At the HSE12 level, TiCu2Al5 (I4/mmm) (remark: without LO-TO splitting) shows a highest optical phonon frequency at Γ of 335 cm^-1.